First-principles data

When S₂Sc₂Se [Immm] is calculated with mTASK, the electron effective mass is 0.59 m_e.
When CaCdI₆Sr [P312] is calculated with r2SCAN+D3(BJ) (remark: doubtful), the electron effective mass is 0.47 m_e.
We ran r2SCAN on BeCdHgS₄Zn [Pm] and found that its electron effective mass is 0.19 m_e.
We ran r2SCAN on InAl3As2Sb2 [Pm] and found that its electron effective mass is 0.17 m_e.
We ran PBEsol on Br₄LiRu [I4̄] and found that its electron effective mass is 2.57 m_e.
We ran r2SCAN+rVV10+SOC on Ba₃SeTe₂ [Immm] (remark: doubtful) and found that its electron effective mass is 0.39 m_e.
When ordered Cs₀.₅K₀.₅CaP [P4mm] is calculated with SCAN, the electron effective mass is 0.31 m_e.
We ran r2SCAN on BeLi2SnS4 [I-4] and found that its electron effective mass is 0.50 m_e.
We ran optPBE-vdW on MgO₄W [Cmcm] (remark: doubtful) and found that its electron effective mass is 5.02 m_e.
When CdCs₂O₂ [I4/mmm] is calculated with mBEEF, the electron effective mass is 0.69 m_e.
When ordered WSe₀.₇₅S₀.₂₅Te [Cm] is calculated with rVV10 (remark: doubtful), the electron effective mass is 0.67 m_e.
We ran mBJ on Cd3Be2S4Se [R3m] and found that its electron effective mass is 0.32 m_e.